Simulation summary

Ag4Au4In (I4/mmm)
functional: r²SCAN
EFG tensor eigenvalue V$_{zz}$ for Au: -3.33 ×10²¹ V/m²
asymmetry parameter of the electric field gradient at Au: 0.77
absolute value of eQV_zz/h at the gold nucleus: 44.0 MHz
highest pure quadrupole resonance frequency of gold: 24.1 MHz

Au$_{2}$Pd$_{3}$Mn$_{2}$ (#12)
functional: r²SCAN
EFG tensor eigenvalue V$_{zz}$ for Au: 5.42 ×10²¹ V/m²
asymmetry parameter of the electric field gradient at Au: 0.96

Al$_{3}$Au$_{2}$CuHf$_{3}$ (#189)
functional: r²SCAN
EFG tensor eigenvalue V$_{zz}$ for Cu: -0.22 ×10²¹ V/m²

PtMg$_{11}$La (#12)
functional: r²SCAN
EFG tensor eigenvalue V$_{zz}$ for Pt: -5.61 ×10²¹ V/m²
asymmetry parameter of the electric field gradient at Pt: 0.55